Simulation summary

Q: What does r2SCAN meta-GGA give for a neutral C interstitial in TiMnAl2 in P4/mmm (32-atom cell)?
A: The maximum atomic displacement in the host lattice is 0.075 Å.